Calculated properties

Task: estimate the r2SCAN+rVV10 result for a surface O atom (bonded to H and 3 Zn; level with the adsorbate-free surface's top heavy atom) beside reacted HBr (split into Br (on Zn) and H (on O)) on pristine wurtzite ZnO(10-10) (adsorption density 0.75 nm⁻²) (remark: other products may be lower).
Answer: bonded O–H distance 0.97 Å, d_min(O–Zn) 2.01 Å and largest bonded O–Zn distance 2.08 Å

Task: estimate the r2SCAN+rVV10 result for a surface O atom (bonded to H and 3 La; 0.2 Å below the adsorbate-free surface's top heavy atom) beside reacted SiHCl3 (split into Cl2HSi (on O) and Cl (on La)) on La₂O₃(0001) (hexagonal, hydroxylated, 10.0 OH/nm²) (adsorption density 0.83 nm⁻²) (remark: one of several forms of this termination; the surface is metastable, as it has a lower form; other products may be lower).
Answer: bonded O–H distance 0.96 Å, d_min(O–La) 2.44 Å and largest bonded O–La distance 2.96 Å

Task: estimate the r2SCAN+rVV10 result for a surface O atom (bonded to H and 2 Al; donating an H bond to O; 0.2 Å below the adsorbate-free surface's top heavy atom) beside reacted EtOH (split into C2H5O (on Al) and H (on O)) on clean surface of Al₂O₃ in the amorphous phase (adsorption density 0.90 nm⁻²) (remark: one small patch, and a learned potential made the glass; other products may be lower).
Answer: bonded O–H distance 1.01 Å, d_min(O–Al) 1.80 Å, largest bonded O–Al distance 1.86 Å and H-to-acceptor separation in the H bond donated to oxygen 1.57 Å

Q: What does r2SCAN+rVV10 give for a surface O atom (bonded to H and 2 Hf, and to Zn of the adsorbate; 0.2 Å above the adsorbate-free surface's top heavy atom) beside the adsorbed product of the step O-H* + ZnEt2 → O-ZnEt* + C2H6 on hydroxylated monoclinic HfO2(001), with 7.6 bridging OH per nm² (coverage 0.95 per nm²) (remark: the product may have lower forms)?
A: The bonded O–H distance is 0.96 Å, the d_min(O–Hf) is 2.18 Å, the largest bonded O–Hf distance is 2.35 Å and the surface–adsorbate O–Zn bond length is 2.08 Å.